{"formula": "bare ruthenium(0001)", "case": "bis(cyclopentadienyl)dimethylhafnium adsorbed on a full inhibitor layer of aniline (bound by aniline → C6H6N* + ½ H2; 1.9 per nm²), in-plane cell area 1.57 nm², pressure of the gas 10 Pa", "xc": "transition-state theory on r²SCAN+rVV10", "remark": "not checked against measurements; with estimated vibrations", "log10 of the equilibrium fractional coverage of the molecular (non-dissociated) precursor state at 250 °C, ignoring its reactions": -5.8}
{"formula": "bare copper(110)", "case": "HfCl4 adsorbed on a full inhibitor layer of (dimethylamino)trimethylsilane (bound by SiMe3(NMe2) → SiC5H14N* + ½ H2; 1.9 per nm²), less one molecule per cell,, in-plane cell area 1.08 nm², pressure of the gas 10 Pa", "xc": "transition-state theory on r²SCAN+rVV10", "remark": "not checked against measurements; the inhibitors move aside, over an unknown barrier; with estimated vibrations", "log10 of the equilibrium fractional coverage of the molecular (non-dissociated) precursor state at 250 °C, ignoring its reactions": 0.0}
{"formula": "amorphous Si₂N₂O substrate exposing 1.7 NH₂, 3.4 OH and 3.4 NH sites per square nanometer", "case": "bis(ethylcyclopentadienyl)ruthenium adsorbed on a full inhibitor layer of (dimethylamino)trimethylsilane (bound by SiMe3(NMe2) + H* → SiC3H9* + C2H7N; 2.5 per nm²), less one molecule per cell,, in-plane cell area 1.18 nm², pressure of the gas 10 Pa", "xc": "transition-state theory on optB88-vdW//r²SCAN+rVV10", "remark": "not checked against measurements; one patch of a glass that a learned potential made; the slab has a lower form; with estimated vibrations", "log10 of the equilibrium fractional coverage of the molecular (non-dissociated) precursor state at 250 °C, ignoring its reactions": -5.8}
{"formula": "clean TiN(100)", "case": "diethylzinc adsorbed on a full inhibitor layer of aniline (bound by aniline → C6H6N* + ½ H2; 4.5 per nm²), less one molecule per cell,, in-plane cell area 1.78 nm², pressure of the gas 10 Pa", "xc": "transition-state theory on rev-vdW-DF2//r²SCAN+rVV10", "remark": "not checked against measurements; its electronic state is in doubt; with estimated vibrations", "log10 of the equilibrium fractional coverage of the molecular (non-dissociated) precursor state at 250 °C, ignoring its reactions": -6.9}
{"formula": "amorphous WO3 with 4.1 OH per nm² (a model of tungsten's native oxide)", "case": "MoCl5 adsorbed on a full inhibitor layer of trimethoxy(propyl)silane (bound by Si(nPr)(OMe)3 + H* → SiC5H13O2* + CH4O; 2.0 per nm²), 1.46 nm² cell, gas at 10 Pa", "xc": "transition-state theory on HSE06-D3(BJ)//r²SCAN+rVV10", "remark": "not checked against measurements; one patch of a glass that a learned potential made; with estimated vibrations", "log10 of the equilibrium fractional coverage of the molecular (non-dissociated) precursor state at 400 °C, ignoring its reactions": -8.5}
{"formula": "a-SiO₂ with a surface OH coverage of 4.1 per nm²", "case": "bis(ethylcyclopentadienyl)ruthenium adsorbed on a full inhibitor layer of (tert-butyl)(dimethylamino)dimethylsilane (bound by SiMe2(tBu)(NMe2) + H* → SiC6H15* + C2H7N; 2.1 per nm²), less one molecule per cell,, in-plane cell area 1.45 nm², pressure of the gas 10 Pa", "xc": "transition-state theory on ωB97M-V//r²SCAN+rVV10", "remark": "not checked against measurements; one patch of a glass that a learned potential made; the slab has a lower form; with estimated vibrations", "log10 of the equilibrium fractional coverage of the molecular (non-dissociated) precursor state at 250 °C, ignoring its reactions": -5.0}
{"formula": "aminated m-HfO₂(001) with 3.8 bridging NH₂/nm² and 3.8 bridging OH/nm²", "case": "MoOCl4 adsorbed, in-plane cell area 1.06 nm², pressure of the gas 10 Pa", "xc": "transition-state theory on rev-vdW-DF2//r²SCAN+rVV10", "remark": "not checked against measurements; the slab has a lower form", "log10 of the equilibrium fractional coverage of the molecular (non-dissociated) precursor state at 250 °C, ignoring its reactions": -5.8}
{"formula": "bare molybdenum(110)", "case": "(cyclopentadienyl)indium adsorbed on a full inhibitor layer of aniline (bound by aniline → C6H6N* + ½ H2; 2.6 per nm²), less one molecule per cell,, in-plane cell area 1.54 nm², pressure of the gas 10 Pa", "xc": "transition-state theory on r²SCAN+rVV10", "remark": "not checked against measurements; with estimated vibrations", "log10 of the equilibrium fractional coverage of the molecular (non-dissociated) precursor state at 250 °C, ignoring its reactions": 0.0}
{"formula": "bare TiSi₂(001) in the C54 phase", "case": "MoO2Cl2 adsorbed on a full inhibitor layer of bis(dimethylamino)dimethylsilane (bound by SiMe2(NMe2)2 → SiC4H12N* + C2H6N*; 1.3 per nm²), less one molecule per cell,, in-plane cell area 1.57 nm², pressure of the gas 10 Pa", "xc": "transition-state theory on rev-vdW-DF2//r²SCAN+rVV10", "remark": "not checked against measurements; its electronic state is in doubt; the slab has a lower form; with estimated vibrations", "log10 of the equilibrium fractional coverage of the molecular (non-dissociated) precursor state at 400 °C, ignoring its reactions": 0.0}
{"formula": "bare W(110)", "case": "H2O adsorbed on a full inhibitor layer of 1-hexyne (bound by BuCCH → C6H9* + ½ H2; 5.4 per nm²), 1.48 nm² cell, gas at 10 Pa", "xc": "transition-state theory on optB88-vdW//r²SCAN+rVV10", "remark": "r2SCAN+rVV10 missed its lab check on layers' densities and losses", "log10 of the equilibrium fractional coverage of the molecular (non-dissociated) precursor state at 250 °C, ignoring its reactions": -7.3}
{"formula": "Si(100)-(2×1), with one H on each dimer atom, carrying the product of Si-H* + Ru(dmpd)2 → Si-Ru(dmpd)* + Hdmpd (with further changes of bonds)", "case": "H2 adsorbed, in-plane cell area 1.18 nm², pressure of the gas 10 Pa", "xc": "transition-state theory on optB88-vdW//r²SCAN+rVV10", "remark": "not checked against measurements; includes a rearrangement of the surface; the precursor's own reaction is doubtful", "log10 of the equilibrium fractional coverage of the molecular (non-dissociated) precursor state at 250 °C, ignoring its reactions": -10.2}
{"formula": "monoclinic ZrO₂(-111), hydroxylated (4.5 bridging OH per nm²)", "case": "MoCl5 adsorbed on a full inhibitor layer of trimethoxy(propyl)silane (bound by Si(nPr)(OMe)3 + H* → SiC5H13O2* + CH4O; 2.3 per nm²), less one molecule per cell,, in-plane cell area 1.33 nm², pressure of the gas 10 Pa", "xc": "transition-state theory on rev-vdW-DF2//r²SCAN+rVV10", "remark": "not checked against measurements; with estimated vibrations", "log10 of the equilibrium fractional coverage of the molecular (non-dissociated) precursor state at 400 °C, ignoring its reactions": -5.1}
{"formula": "GaN(0001) surface terminated by OH on three quarters of the top Ga and by H₂O on the remaining quarter", "case": "MoCl5 adsorbed, in-plane cell area 1.05 nm², pressure of the gas 10 Pa", "xc": "transition-state theory on optB88-vdW//r²SCAN+rVV10", "remark": "not checked against measurements; a lower, reacted state exists; includes a surface proton's move; the polar slab has an unscreened field; the slab has a lower form", "log10 of the equilibrium fractional coverage of the molecular (non-dissociated) precursor state at 250 °C, ignoring its reactions": 0.0}
{"formula": "native oxide of Co metal (wurtzite CoO(0001) model, 5.7 bridging OH groups per nm²)", "case": "tetrakis(dimethylamido)hafnium adsorbed on a full inhibitor layer of ethanol (bound by EtOH + OH* → C2H5O* + H2O; 5.7 per nm²), less one molecule per cell,, in-plane cell area 1.40 nm², pressure of the gas 10 Pa", "xc": "transition-state theory on HSE06-D3(BJ)//r²SCAN+rVV10", "remark": "not checked against measurements; with estimated vibrations", "log10 of the equilibrium fractional coverage of the molecular (non-dissociated) precursor state at 250 °C, ignoring its reactions": -9.1}
{"formula": "amorphous MoO3 with 4.1 OH per nm² (a model of molybdenum's native oxide)", "case": "MoO2Cl2 adsorbed on a full inhibitor layer of bis(dimethylamino)dimethylsilane (bound by SiMe2(NMe2)2 + H* → SiC4H12N* + C2H7N; 2.0 per nm²), less one molecule per cell,, 1.46 nm² cell, gas at 10 Pa", "xc": "transition-state theory on HSE06-D3(BJ)//r²SCAN+rVV10", "remark": "not checked against measurements; one patch of a glass that a learned potential made; with estimated vibrations", "log10 of the equilibrium fractional coverage of the molecular (non-dissociated) precursor state at 400 °C, ignoring its reactions": -7.1}
{"formula": "amorphous TiO2 with 4.1 OH per nm², carrying the product of O-H* + Mo(MeCp)(CO)2(NO) → O-Mo(CO)2(NO)* + MeCpH", "case": "H2 adsorbed, in-plane cell area 1.46 nm², pressure of the gas 10 Pa", "xc": "transition-state theory on optB88-vdW//r²SCAN+rVV10", "remark": "not checked against measurements; one patch of a glass that a learned potential made; with estimated vibrations", "log10 of the equilibrium fractional coverage of the molecular (non-dissociated) precursor state at 250 °C, ignoring its reactions": -9.4}
{"formula": "Cu₂O(100) (5.6 bridging OH/nm², a model of copper's native oxide) after O-H* + MoO₂Br₂ → O-MoO₂Br* + HBr, with its product in place", "case": "H2 adsorbed, in-plane cell area 1.43 nm², pressure of the gas 10 Pa", "xc": "transition-state theory on HSE06-D3(BJ)//r²SCAN+rVV10", "remark": "not checked against measurements", "log10 of the equilibrium fractional coverage of the molecular (non-dissociated) precursor state at 250 °C, ignoring its reactions": -7.4}
{"formula": "bare cubic TaN(100), distorted", "case": "MoCl5 adsorbed on a full inhibitor layer of bis(dimethylamino)dimethylsilane (bound by SiMe2(NMe2)2 → SiC4H12N* + C2H6N*; 1.3 per nm²), less one molecule per cell,, 1.54 nm² cell, gas at 10 Pa", "xc": "transition-state theory on r²SCAN+rVV10", "remark": "not checked against measurements; its electronic state is in doubt; the ideal slab's distortion is peculiar to this cell; with estimated vibrations", "log10 of the equilibrium fractional coverage of the molecular (non-dissociated) precursor state at 400 °C, ignoring its reactions": 0.0}
{"formula": "a-Ta₂O₅ with a surface OH coverage of 4.7 per nm²", "case": "MoCl5 adsorbed on a full inhibitor layer of butanethiol (bound by BuSH + OH* → C4H9S* + H2O; 3.1 per nm²), less one molecule per cell,, in-plane cell area 1.27 nm², pressure of the gas 10 Pa", "xc": "transition-state theory on rev-vdW-DF2//r²SCAN+rVV10", "remark": "not checked against measurements; one patch of a glass that a learned potential made; the slab has a lower form; with estimated vibrations", "log10 of the equilibrium fractional coverage of the molecular (non-dissociated) precursor state at 400 °C, ignoring its reactions": -4.0}
{"formula": "a-Al₂O₃ with a surface OH coverage of 7.2 per nm²", "case": "bis(acetylacetonato)dioxomolybdenum adsorbed on a full inhibitor layer of aniline (bound by aniline + OH* → C6H6N* + H2O; 4.5 per nm²), in-plane cell area 1.11 nm², pressure of the gas 10 Pa", "xc": "transition-state theory on r²SCAN+rVV10", "remark": "not checked against measurements; crowded by its periodic images; one patch of a glass that a learned potential made; the slab has a lower form; with estimated vibrations", "log10 of the equilibrium fractional coverage of the molecular (non-dissociated) precursor state at 250 °C, ignoring its reactions": -7.6}
{"formula": "bare platinum(111)", "case": "HfCl4 adsorbed on a full inhibitor layer of pyridine (bound by pyridine → C5H4N* + ½ H2; 4.2 per nm²), in-plane cell area 1.67 nm², pressure of the gas 10 Pa", "xc": "transition-state theory on r²SCAN+rVV10", "remark": "not checked against measurements; with estimated vibrations", "log10 of the equilibrium fractional coverage of the molecular (non-dissociated) precursor state at 250 °C, ignoring its reactions": -7.9}